Simulation summary

Calculations on a two-dimensional structure of gallium monoselenide (GaSe) with PBE+D3(BJ) yield an electron affinity χ of 3.65 eV.